Computed values

Q: What does PBEsol+DMFT give for a (10-10) film of MgIr2Sn2 (about 12 Å thick (on the ordered crystal's own axes), with Ru for the outermost Ir)?
A: The max. long-lived d moment (PM state) is 0.287 μB, the largest equal-time local magnetic moment of any d shell is 1.456 μB and the quasiparticle mass enhancement 1/Z is 1.181.

Task: estimate the HISS result for the (001) facet of Zr<sub>2</sub>ZnN (Cmcm, no. 63) (8.8 Å film) (remark: doubtful: it includes the strain energy of another functional's geometry).
Answer: surface formation energy 1.77 J/m²

Task: estimate the r²SCAN+SOC result for Cd<sub>Al</sub> in Pt<sub>3</sub>Al (Pm-3m, no. 221) (1 in 8).
Answer: density of states within about 0.4 eV of the Fermi energy 0.611 states/eV per atom

Task: estimate the vdW-DF3-opt1 result for La<sub>2</sub>Pd<sub>4</sub>As<sub>3</sub>Te (P-4m2, no. 115).
Answer: density of states within about 0.4 eV of the Fermi energy 0.470 states/eV per atom

Task: estimate the PET-OMat-S+D3(BJ) (machine-learned potential) result for Ga<sub>Zn</sub> (site 1 of 5) in MgZn<sub>5</sub>SSe<sub>5</sub> (Cm, no. 8) (1 in 15).
Answer: substitution energy E<sub>sub</sub> 0.76 eV

Task: estimate the HSE06 result for the (10-10) surface of Mg5Bi (R32) (9.6 Å film).
Answer: theoretical energy gap 0.00 eV

Q: What does r2SCAN give for MoPt<sub>3</sub>Pd<sub>3</sub> (P6<sub>3</sub>/m, no. 176)?
A: The density of states within about 0.4 eV of the Fermi energy is 0.826 states/eV per atom.

Q: What does HSE06 give for a F_O center in barium iridium zinc oxide Ba2IrZnO6 (Fm-3m, No. 225) (1-in-18 replacement) (remark: not the ground state)?
A: The total magnetic moment per cell is 8 μB and the highest spin magnetic moment among all atomic sites is 1.517 μB.